Calculated properties

Sc4AsS4 (space group I4/m)
functional: TM
energy of formation: -1.86 eV/atom

monoclinic Al5Nb (space group Cm, #8)
functional: LDA
remark: doubtful: it includes the strain energy of another functional's geometry
energy of formation: -0.15 eV/atom

AuAg (space group P4/nmm)
functional: rev-vdW-DF2
energy of formation: -0.03 eV/atom
experimental value: Ag0.5Au0.5 (alloy, Fm-3m): formation enthalpy -0.95 kcal/mol (solid solution)

tetragonal AgIn5 (space group P4/mmm, #123)
functional: HSE06
energy of formation: 0.00 eV/atom